First-principles data

Ga7P4As2Sb [Cm, no. 8]
functional: SevenNet-l3i5 (machine-learned potential)
lowest optical phonon at the zone centre (negative if imaginary): 56.81 cm⁻¹

Ba2SnTiO6 [Fm-3m]
functional: rigid-ion Morse (force field)
remark: doubtful
energy relative to the Amm2 structure: -6.86 meV/atom